Calculated properties

- Σ5 (001) twist grain boundary in CsCl-type IrAl: r²SCAN (remark: not checked against measurements; a lower structure may exist) work of decohesion to relaxed, pristine free surfaces 4.83 J m-2